DFT results

tetragonal Co2Pd3ZnAl3 intermetallic (I4mm) by r2SCAN -> shear modulus of elasticity 57 GPa, modulus of elasticity in tension 152 GPa
hexagonal chromium hafnium telluride (Cr4HfTe5) (P-6m2) by r2SCAN -> shear modulus of elasticity 27 GPa, modulus of elasticity in tension 71 GPa
monoclinic AuAl intermetallic (P2_1/m) by PBEsol -> shear modulus of elasticity 40 GPa, modulus of elasticity in tension 107 GPa
tetragonal manganese beryllium silicide (Mn2BeSi3) (P4mm) by r2SCAN -> shear modulus of elasticity 188 GPa, modulus of elasticity in tension 438 GPa
cubic LiMnAl2 intermetallic (Fm-3m) by r2SCAN -> shear modulus of elasticity 51 GPa, modulus of elasticity in tension 125 GPa
rhombohedral Rb2K2TiSiF12 (R-3m) by r2SCAN -> shear modulus of elasticity 8 GPa, modulus of elasticity in tension 22 GPa
rhombohedral Si2OF6 (R-3) by r2SCAN -> shear modulus of elasticity 6 GPa, modulus of elasticity in tension 14 GPa
Cs5GeO3(NH)(NH2) (C2/m) by r2SCAN -> shear modulus of elasticity 8 GPa, modulus of elasticity in tension 22 GPa